Calculated properties

compound & symmetry & case & functional & remark & minimum eigenvalue of ΔP$_{ij}$ = P$_{ij}$(saddle) − ⟨P$_{ij}$(ground state)⟩, averaged over orientations, P being the elastic dipole tensor (positive for expansion) [eV] & intermediate principal component of the activation elastic dipole, saddle point minus orientation-averaged ground state (positive if it expands the crystal) [eV] & maximum eigenvalue of the elastic dipole difference P$_{saddle}$ − ⟨P$_{gs}$⟩, with ⟨ ⟩ the average over orientations (positive = expansive) [eV] \\
\hline
wurtzite GaN & P63mc & Ca migration by the vacancy mechanism, path: the lowest for long-range travel within one plane, on Ga's site, paired with a vacancy of Ga, charge -4 & DFT (PBEsol) & the pair may not be bound; a rival form or path lies close; not checked against measurements & -11.2 & -4.2 & 5.5 \\
4H-SiC & P63mc & Au migration by the interstitial mechanism, path: the lowest for long-range travel within one plane, charge -1 & DFT (PBEsol) & a rival form or path lies close; not checked against measurements & -6.8 & 4.6 & 17.7 \\
baddeleyite (zirconia) & - & Be hopping between interstitial positions, path: the lowest for long-range travel along one line, charge +2 & DFT (PBEsol) & not checked against measurements & -4.7 & 3.1 & 9.0 \\
Cu (copper) & Fm$\bar{3}$m, No. 225 & H hopping between interstitial positions, path: the lowest for long-range travel & RPBE & the same calculation in PBEsol missed its lab check & 0.0 & 1.8 & 1.8 \\